Simulation summary

MnSbO₄ (No. 14)
functional: r2SCAN+U
net moment: 0.0 μB per atom

BaZnAl (No. 62)
functional: r2SCAN+rVV10
net moment: 0.0 μB per atom

CsGaCl4 (I41/a)
functional: GGA-PBE
net moment: 0.0 μB per atom

EuAsO2I (Cmcm)
functional: r2SCAN meta-GGA
net moment: 1.4 μB per atom

CuTiCl₆ (No. 113)
functional: r2SCAN+U+rVV10
remark: the magnetic order is undecided
net moment: 0.1 μB per atom

FeCr₃O₆ (No. 146)
functional: r2SCAN meta-GGA
net moment: 0.4 μB per atom

Ti2H3 (P-4m2)
functional: GGA-PBE
net moment: 0.0 μB per atom

U₃N₅ (No. 166)
functional: r2SCAN meta-GGA
net moment: 0.4 μB per atom

CeFe₂Si₂ (No. 139)
functional: r2SCAN meta-GGA
net moment: 1.2 μB per atom

LuSc(BO₃)₂ (No. 167)
functional: GGA-PBE
net moment: 0.0 μB per atom

NaMgFe₂O₄ (No. 166)
functional: r2SCAN meta-GGA
net moment: 0.0 μB per atom

MgMn4Se5 (I-4)
functional: HSE06 hybrid DFT
net moment: 0.0 μB per atom